Simulation summary

Crystal	Case	Functional	Remark	Initial-state O 1s core-level binding energy shift relative to the O average in the defect-free film [eV]	Initial-state chemical shift of the O 1s XPS binding energy from the same atom's defect-free value [eV]
low-density non-crystalline InGaZnO4 (mass density 4.75 g/cm³)	O atom (bonded to 1 In, 1 Ga and 1 Zn; 2.67 Å from the defect) at an O vacancy (charge 0; the missing O was bonded to 1 In and 2 Ga; nearest metals Ga at 1.5 Å, In at 1.9 Å, Ga at 2.7 Å, Zn at 3.2 Å and Zn at 3.3 Å)	r2SCAN meta-GGA	not checked against measurements; a learned potential made the glass; with the core hole its sign may differ	-0.45	-0.16
amorphous oxide of Ga and Zn in the atomic ratio 5:1	O atom (bonded to 2 Ga and 1 Zn; 3.70 Å from the defect) at an O vacancy (charge 0; the missing O was bonded to 2 Ga and 2 Zn; nearest metals Ga at 1.5 Å, Ga at 1.7 Å, Zn at 2.5 Å, Zn at 2.6 Å and Ga at 3.3 Å)	r2SCAN meta-GGA	not checked against measurements; a learned potential made the glass; with the core hole its sign may differ	-0.65	0.08